Computed values

Task: estimate the PET-MAD-S 1.6 (machine-learned potential) result for hafnium diselenide (HfSe2) [#194] (remark: doubtful: it includes the strain energy of another functional's geometry).
Answer: ΔE vs. 1T structure 203.9 meV per atom

Task: estimate the revPBE result for hafnium disulphide (HfS2) [#186] (remark: doubtful: it includes the strain energy of another functional's geometry).
Answer: ΔE vs. 1T structure -3.55 meV per atom